Crystal  Space group  Case  Functional  Dilatation at 1% applied strain in tension [%]  Dilatation at 2.5% applied strain in tension [%]  Dilatation at 5% applied strain in tension [%]  Dilatation at 7.5% applied strain in tension [%]  Dilatation at 10% applied strain in tension [%]  Dilatation at 12.5% applied strain in tension [%]
Si  Fd-3m  ordered Sn-for-Si substitution (1 per 16 Si sites), cell formula Si15Sn, SG F-43m, charge 0, tensile axis [111], other σij = 0  DFT (r2SCAN)  0.7  1.7  3.5  5.3  7.2  9.2